{"compound": "underdense amorphous InGaZnO4 of density 4.75 g/cm³", "system": "O atom (bonded to 1 In, 1 Ga and 2 Zn; 3.95 Å from the defect) at interstitial H (charge +1; as a hydroxyl; nearest metals Zn at 2.5 Å, In at 2.6 Å, Zn at 2.6 Å, In at 2.8 Å and In at 3.0 Å)", "method": "r2SCAN", "remark": "such values missed their lab check; a learned potential made the glass", "quadrupole coupling C_Q of ¹⁷O [MHz]": 2.68, "field-gradient asymmetry η": 0.40}